First-principles data

* zirconium diffusion along the CSL heterointerface of Ru(0001) and Ti-terminated TiN(111), domain-matched at 16:13 surface unit cells, 13.9° twist, TiN carrying strains of 0.3% and 0.3%: r2SCAN (remark: this method missed its lab check; an idealized interface) vacancy-mediated migration barrier of substitutional Zr on Ru sites along [2-1-10], as an Zr–vacancy pair 2.64 eV, vacancy-mediated migration barrier of substitutional Zr on Ru sites along [01-10], as an Zr–vacancy pair 2.64 eV